Simulation summary

- C11H16O2 (space group P2_1, No. 4): r2SCAN+rVV10 shifted to the HSE06 gap n∞ 1.68, optical permittivity ε_opt 2.83, refractive index n (λ = 589 nm) 1.71, zero-frequency electronic birefringence Δn(0) 0.124, Δn(589 nm) 0.139, Abbe number 33
- Ba3LaNp2O9 (space group Cm, No. 8): r2SCAN shifted to the HSE06 gap n∞ 2.01, optical permittivity ε_opt 4.05, refractive index n (λ = 589 nm) 2.08, zero-frequency electronic birefringence Δn(0) 0.046, Δn(589 nm) 0.081, Abbe number 14
- In3HfF9 (space group Cc, No. 9): r2SCAN shifted to the HSE06 gap n∞ 1.73, optical permittivity ε_opt 2.99, refractive index n (λ = 589 nm) 1.83, zero-frequency electronic birefringence Δn(0) 0.230, Δn(589 nm) 0.362, Abbe number 7.3
- Cs2U3TaO12 (space group C2/m, No. 12): r2SCAN+U shifted to the HSE06 gap n∞ 1.99, optical permittivity ε_opt 3.95, refractive index n (λ = 589 nm) 2.05, zero-frequency electronic birefringence Δn(0) 0.017, Δn(589 nm) 0.014, Abbe number 22